Computed values

monoclinic HfO2 (P21/c), In on Hf's site next to a vacancy of O, charge -2, spin 1/2, on the O site with 3 Hf at a mean 2.08 Å, about C1 symmetry, nucleus: Hf with 7 O at 2.04 to 2.26 Å, 5.8 Å from the atom with the most spin by DD-PBE0 on HSE06 geometries (remark: hardly checked against measurements for such a metal; the orbital term is left out, and may be large; the isotropic part lacks core polarization) -> isotropic component of the ¹⁷⁷Hf hyperfine tensor 9.97 MHz, axial part (A∥ − A_iso)/2 of the ¹⁷⁷Hf hyperfine tensor -0.35 MHz